DFT results

We ran r2SCAN+rVV10 on AlKSe4Si [I222] and found that its bulk modulus B is 20 GPa.
When C3SiV4 [P6_3/mmc] is calculated with r²SCAN, the modulus of rigidity (G) is 153 GPa and the modulus of elasticity in tension is 382 GPa.
When LiS4ScZn2 [Pmn2_1] is calculated with derived from r2SCAN+rVV10 and from the RPA on formation and cohesion (on r2SCAN's orbitals), the −ΔH_f/V from the RPA is 10.68 kJ/cm³.
When LaN3Yb2 [R-3m] is calculated with r²SCAN, the maximum local moment m_max is 0.83 Bohr magnetons, the saturation magnetization is 0.00 T and the abs((N_↑ − N_↓)/(N_↑ + N_↓)) at E_F is 0.00 %.
We ran r2SCAN+DMFT at 600 K with a fixed double counting, paramagnetic on Er4MgMn [F-43m] (double counting: fixed, bands: r2scan, kelvin: 600) (remark: 4f levels left out; 4f moments left out) and found that its energy gap from paramagnetic DMFT is 0.0 eV, its maximum persistent local magnetic moment along one axis in the paramagnetic state (DMFT) is 2.18 Bohr magnetons and its highest DMFT-calculated instantaneous local moment along the quantization axis is 2.78 Bohr magnetons.
When ordered BiTe0.5Se2.5 [R-3m] is calculated with r2SCAN+rVV10, the volumetric mass density is 6.89 g/cc, the energy above the convex hull of competing phases is 11 meV/atom and the E_coh is 2.91 eV atom⁻¹.
We ran r²SCAN on MnPdZn [Pnma] and found that its maximum local moment m_max is 4.02 Bohr magnetons, its saturation magnetization is 0.00 T, its abs((N_↑ − N_↓)/(N_↑ + N_↓)) at E_F is 0.00 % and its FM stabilisation energy against the most favourable competing order is -40.2 meV per magnetic atom.
When Au2NV [Imm2] is calculated with r²SCAN, the volumetric mass density is 14.55 g/cc, the energy above the convex hull of competing phases is 121 meV/atom, the E_coh is 4.63 eV atom⁻¹ and the DOS at the Fermi level is 0.22 per eV per atom.
We ran r2SCAN+rVV10 on Cu2HfMnS4 [Pmc2_1] and found that its formation energy is -1.0 eV atom⁻¹.
We ran r2SCAN+rVV10 on O8Pb5Sn [P2/m] and found that its net magnetization is 0.0 μB/atom.
We ran r²SCAN on Ge3N5Ti [P3m1] and found that its volume is 11 Å³ per atom.
We ran r²SCAN on the (023) surface of Ta3N5 [Cmcm] and found that its surface energy is 1.3 J m-2.
When S5Sc2 [P-1] is calculated with r2SCAN+rVV10, the formation energy is -1.4 eV atom⁻¹.
When the (110) face of low cristobalite (O2Si) is calculated with r²SCAN, the surface energy is 2.0 J m-2. In the lab, O2Si (amorphous) shows a mean surface energy of 0.259 J/m² (296 K, surface enthalpy, dried precipitated silica gel, heat of solution calorimetry).
When ClP4S24Sc3Si2Zr3 [P1] is calculated with diffusion Monte Carlo on cohesion (with LDA's fixed nodes), the diffusion Monte Carlo cohesive energy is 4.41 eV atom⁻¹.
When Al5C3N [P6_3mc] is calculated with r²SCAN, the volumetric mass density is 3.02 g/cc, the energy above the convex hull of competing phases is 55 meV/atom and the E_coh is 5.54 eV atom⁻¹. Experiment gives Al5C3N (P63mc) a density of 3.039 g/cm³ (X-ray density, X-ray diffraction).
When FeIn2Te4 [Cm] is calculated with r²SCAN, the modulus of rigidity (G) is 13 GPa.
When AgFe2NaS4 [Pc] is calculated with r²SCAN, the formation energy is -0.5 eV atom⁻¹.
When NiO6W2 [Fm-3m] is calculated with r2SCAN+U (remark: the magnetic order is undecided), the maximum local moment m_max is 1.00 Bohr magnetons, the saturation magnetization is 0.00 T, the abs((N_↑ − N_↓)/(N_↑ + N_↓)) at E_F is 0.00 % and the FM stabilisation energy against the most favourable competing order is -1 meV per magnetic atom.
We ran HSE06 on AgO2Y [P6_3/mmc] and found that its calculated direct band gap is 4.35 eV.
We ran r²SCAN on Co5Ge [Cmmm] and found that its volume is 11 Å³ per atom.
When Ga3LuO6 [C2/c] is calculated with r²SCAN, the volume is 11 Å³ per atom.
We ran r²SCAN on GaMnSi [P4/nmm] and found that its bulk modulus B is 181 GPa.
We ran PBEsol+DMFT at 600 K on Co2La2O5 [Pnma] (double counting: following, kelvin: 600) and found that its share of the density of states projected onto magnetic ions at the poorer gap edge in dynamical mean-field theory (0 if there is no gap or a wide band sets it) is 58 %.